DFT results

When a free-standing 1.18 nm diameter [111] nanowire of Mo (Im-3m) (19 atoms per repeat) is calculated with PBEsol on rescaled r2SCAN geometries, the g(EF), electronic density of states per atom at the Fermi level is 0.959 states/(eV atom).

We ran rev-vdW-DF2//r2SCAN+rVV10 on the etch step (*Si)2(*SiCl)Si• + ClF3(g) → (*Si)2(*SiCl)SiF + ClF2(g) (the dangling bond taking F from ClF3) on Si(100)-(2×1), with one Cl on each dimer atom (1.18 nm² cell) (remark: r2SCAN+rVV10 missed its lab check on barriers; a structure isn't fully relaxed; no saddle was found; other bonds change too; semilocal DFT tends to lower or remove radicals' barriers) and found that its overall energy barrier (largest increase from any state to a subsequent one, including desorption) is 2.15 eV.

We ran r2SCAN+rVV10 on one CO2 molecule in phosphosilicate glass with one P to eight Si (modelled as Si32P4O74) (at one cell's lowest site, centred 2.98 Å from the nearest atom of the undisturbed glass, closest contact C to O 2.97 Å, at rest) (remark: the glass is a bond-switching model) and found that its rigid-host harmonic frequency ω of guest mode 7 (in descending order of frequency) is 70 1/cm, its rigid-host harmonic frequency ω of guest mode 8 (in descending order of frequency) is 60 1/cm and its rigid-host harmonic frequency ω of guest mode 9 (in descending order of frequency) is 40 1/cm.

We ran r2SCAN+rVV10 on wurtzite GaN co-doped with Ca (8.33% of cation sites) and Ge (8.33% of cation sites) (stress-free, one quasi-random Ga40Ca4Ge4N48 cell) (remark: not checked against measurements) and found that its kt^2 is 2.0 %.

We ran HSE06 on r2SCAN geometries on an O atom (bonded to 1 Ga and 3 Zn; 2.87 Å from the defect) at an O vacancy holding two H (charge +2; as one H on metal and a hydroxyl; the missing O was bonded to 1 Ga and 3 Zn; nearest metals Ga at 1.9 Å, Zn at 1.9 Å, Zn at 2.1 Å, Zn at 2.8 Å and Zn at 3.3 Å) in amorphous Ga-Zn mixed oxide with a molar Ga-to-Zn ratio of 1:2 (remark: such values missed their lab check; a learned potential made the glass) and found that its oxygen-17 quadrupolar coupling C_Q is 3.71 MHz.

When 1/2[1-10](111) slip in InP (F-43m) (in the glide set) is calculated with HSE06 on r2SCAN geometries (remark: not checked against measurements; the cell has little or no gap), the unstable stacking energy, atoms relaxed laterally as well as along the fault normal is 1111 mJ/m².

When gaseous Mo(NMe2)4 (name: tetrakis(dimethylamido)molybdenum) is calculated with r2SCAN-D4//ωB97X-D3(BJ) (remark: not checked against measurements; the ion is at best metastable), the electron affinity (adiabatic) is -0.16 eV and the vertical detachment energy of the anion is 0.33 eV.

We ran DFT (r2SCAN) on an In atom (bonded to 6 O; to 5 O without the defect; 2.92 Å from the defect) at interstitial H (charge -1; as a hydroxyl; nearest metals Zn at 2.5 Å, In at 2.6 Å, In at 2.8 Å, In at 2.9 Å and In at 2.9 Å) in amorphous In-Zn mixed oxide with a molar In-to-Zn ratio of 5:1 (remark: such values missed their lab check, which had only other elements; a learned potential made the glass; it may ionize in a larger cell; metals trap two of the electrons, and in HSE06 such forms are almost never as stable as charge +1; includes a lasting rearrangement of the glass) and found that its ¹¹⁵In quadrupolar coupling constant C_Q is -195 MHz and its quadrupolar asymmetry is 0.52.

We ran DFT (r2SCAN) on a Zn atom (neighbours O at 1.91, 1.92, 2.01 and 2.02 Å; nearest metal Ga at 2.94 Å; 3.72 Å from the defect) at an O vacancy holding one H (charge 0; as H on metal; the missing O was bonded to 2 Ga and 2 Zn; nearest metals Ga at 1.8 Å, Ga at 1.8 Å, Zn at 2.3 Å, Zn at 2.3 Å and Zn at 3.5 Å) in amorphous Ga-Zn mixed oxide with a molar Ga-to-Zn ratio of 1:1 (remark: not checked against measurements; a learned potential made the glass; the isotropic part lacks core polarization; this form is never the stable one in HSE06) and found that its isotropic ⁶⁷Zn hyperfine coupling constant is 16.6 MHz, its ⁶⁷Zn hyperfine principal value (smallest in magnitude) is 15.5 MHz, its intermediate-magnitude principal value of the ⁶⁷Zn hyperfine tensor is 16.0 MHz and its ⁶⁷Zn hyperfine tensor eigenvalue of greatest magnitude is 18.3 MHz.

We ran optB88-vdW//rev-vdW-DF2 on cyclo[CH2CH2CH2CHCHCH] adsorbed on Ni(111) (remark: the same calculation in rev-vdW-DF2 missed its lab check) and found that its formation energy w.r.t. CH4(g) + H2(g) is 4.32 eV.

When the gas-phase reaction Zr(MeCp)(NH2)3 → Zr(MeCp)(NH2)2 + NH2 is calculated with CCSD(T)//PBE0-D3(BJ) (remark: not checked against measurements), the bond dissociation enthalpy at 298 K is 394.9 kJ mol⁻¹.

When an O atom (bonded to 3 In and 1 Zn; 2.44 Å from the defect) at interstitial H (charge +1; as a hydroxyl; nearest metals Zn at 2.2 Å, In at 2.5 Å, In at 2.6 Å, In at 2.7 Å and In at 2.9 Å) in amorphous In-Ga-Zn oxide (In:Ga:Zn = 10:1:1) is calculated with LAK on r2SCAN geometries (remark: such values missed their lab check; a learned potential made the glass), the oxygen-17 quadrupolar coupling C_Q is 2.80 MHz.

We ran ωB97X-D3(BJ) on gaseous SeH⁻ (singlet, anion of: selenium monohydride) and found that its zero-point vibrational energy (ZPVE) is 0.150 eV and its harmonic wavenumber (ωe) is 2418 1/cm.

We ran transition-state theory on rev-vdW-DF2//r2SCAN+rVV10 (no better than guessing on published processes) on the initial uptake of MoF6 with no inhibitor on amorphous MoO3 with 4.1 OH per nm² (a model of molybdenum's native oxide) versus amorphous Si3N4 with 4.3 NH2 and 4.3 NH per nm² (precursor at 10 Pa) (remark: this method missed its lab check on sticking probabilities; first steps on ideal surfaces, not a film's selectivity; one patch of a glass that a learned potential made; the limits are for a further step that takes 1 s or no time; the slab has a lower form; this approach missed its lab check on selectivity; uptake on oxidised Mo is rough) and found that its lower limit of log10 of the uptake rate on oxidised Mo over that on Si3N4 at 250 °C is -10.5, its lower limit of log10 of the uptake rate on oxidised Mo over that on Si3N4 at 400 °C is -7.8, its lower limit of log10 of the uptake rate on oxidised Mo over that on Si3N4 at 550 °C is -6.1, its upper bound of the log10 uptake-rate ratio of oxidised Mo to Si3N4 at 250 °C is -3.3, its upper bound of the log10 uptake-rate ratio of oxidised Mo to Si3N4 at 400 °C is -2.0 and its upper bound of the log10 uptake-rate ratio of oxidised Mo to Si3N4 at 550 °C is -1.2.

When S substituting for Re at the I2 intrinsic stacking fault on (0001) in hexagonal Re (No. 194) is calculated with DFT (r2SCAN), the net atomic charge of S from Bader analysis, site nearest the fault plane is -0.78 e, the distance between sulfur and its closest atom, for S on the site nearest the fault plane is 2.442 Å, the QTAIM charge of S at a site remote from the fault is -0.79 e, the shortest bond length of S in the bulk-like region away from the fault is 2.419 Å and the relaxation volume at a bulk-like site far from the fault plane is 0.5 Å3.

We ran DD-r2SCAN on interstitial Au (Au_i) in baddeleyite-type HfO2 (net spin 1 μB at charge +2 and 0 μB at charge +1) (remark: one charge is never the lowest (negative U)) and found that its mass-weighted displacement ΔQ between charge states +2 and +1 is 13.61 amu^½ Å and its peak atomic displacement for the +2/+1 charge-state pair is 0.90 Å.

We ran harmonic transition-state theory on RPBE//rev-vdW-DF2 on the reaction CH3OH* → CH3* + OH* on Si-terminated MnP-type RhSi(011) (axes b < a < c) (remark: a structure isn't fully relaxed) and found that its log10 of the rate constant of the forward reaction in s⁻¹ at 200 °C is 2.2, its log10 of the rate constant of the forward reaction in s⁻¹ at 300 °C is 4.1, its log10 of the rate constant of the forward reaction in s⁻¹ at 400 °C is 5.5, its log10 of the site-normalized backward rate constant in s⁻¹ at unit coverages, 300 °C is -12.7 and its log10 of the probability of reaction per surface impingement from the gas at 300 °C is -9.8.

We ran rev-vdW-DF2 on an ordered monolayer of the phosphonic acid C12H11O3P (R-PO(OH)2 → RPO3H* + ½ H2, R = biphenyl-4-yl) on clean Cu(111) single-crystal surface (3.64 molecules per nm², 1 per cell) (remark: this kind of calculation missed its lab check; such changes were mostly too negative) and found that its overlayer-induced change in work function ΔW is -0.99 eV.

When [Co(C2H4NO2)(OH)(H2O)3] in water (octahedral, quartet, ligand bound by 1 amine N and 1 carboxyl O; ligand, in any protonation state: glycinate) is calculated with B3LYP-D4/C-PCM with 12 explicit outer waters, the dav(Co–O_carboxyl) is 2.105 Å, the average bond distance between Co and the amine N of the ligand is 2.162 Å, the mean Co–O(hydroxo) distance is 2.018 Å, the average Co–Ow bond distance is 2.202 Å, the number of hydrogen bonds accepted from the solute by outer-shell water molecules is 7 and the count of accepted hydrogen bonds from outer-sphere water is 5.

When an In atom (neighbours O at 2.04, 2.06, 2.07 and 2.07 Å; nearest metal Ga at 3.27 Å; 5.02 Å from the defect) at an O vacancy (charge +1; the missing O was bonded to 1 In, 1 Ga and 1 Zn; nearest metals Ga at 1.9 Å, Zn at 2.5 Å, In at 2.6 Å, In at 3.1 Å and Ga at 3.4 Å) in In-Ga-Zn oxide (amorphous, 3:2:1 metal atomic ratio) is calculated with LAK on r2SCAN geometries (remark: a learned potential made the glass; it may ionize in a larger cell; this form is never the stable one in HSE06), the local s spin magnetization inside the PAW sphere is 0.005 electrons, the spin-up minus spin-down p occupancy of the atom's PAW sphere is 0.002 electrons and the d spin density integrated over the atom's PAW sphere is 0.001 electrons.

We ran rev-vdW-DF2 on the band of the antisymmetric C-H stretch of CH3 bonded to N (2 modes per cell) at the reacting site after the step Ge-H* + SiMe3(NMe2) → Ge-NMe2* + SiHMe3 on Ge(100)-(2×1) with the dangling bond of each dimer atom saturated by H (1.3 nm² cell) (remark: not checked against measurements; the product may have lower forms) and found that its surface-normal component of the infrared intensity per cell is 9.5 km/mol.

We ran LAK on r2SCAN geometries on an In atom (neighbours O at 2.05, 2.09, 2.12, 2.18 and 2.19 Å; nearest metal Ga at 3.12 Å; 4.66 Å from the defect) at an O vacancy (charge +1; the missing O was bonded to 3 Ga; nearest metals Ga at 1.8 Å, Ga at 2.5 Å, Ga at 2.7 Å, In at 3.0 Å and Ga at 3.3 Å) in amorphous In-Ga mixed oxide with a molar In-to-Ga ratio of 1:1 (remark: not checked against measurements; a learned potential made the glass; it may ionize in a larger cell; the isotropic part lacks core polarization; this form is never the stable one in HSE06) and found that its isotropic hyperfine constant A_iso of ¹¹⁵In is 161 MHz, its A_min(¹¹⁵In) (hyperfine principal value of smallest magnitude) is 158 MHz, its ¹¹⁵In A-tensor principal value (middle by absolute value) is 158 MHz and its ¹¹⁵In hyperfine coupling tensor principal component (largest in magnitude) is 168 MHz.

We ran transition-state theory on rev-vdW-DF2//r2SCAN+rVV10 on bis(ethylcyclopentadienyl)ruthenium adsorbed on a full inhibitor layer of hexanethiol (bound by HexSH → C6H13S* + ½ H2; 5.6 per nm²) on clean TiN (100) facet (1.78 nm² cell, gas at 10 Pa) (remark: not checked against measurements; its electronic state is in doubt; with estimated vibrations) and found that its log10 θeq of the intact molecule at 250 °C, neglecting reactions is -11.1.

We ran ωB97M-V//ωB97X-D3(BJ) on the gas-phase dissociative ionization e⁻ + GeH2MeCl → GeH2Cl⁺ + CH3 + 2 e⁻ (remark: not checked against measurements) and found that its 0 K thermochemical threshold energy is 11.31 eV.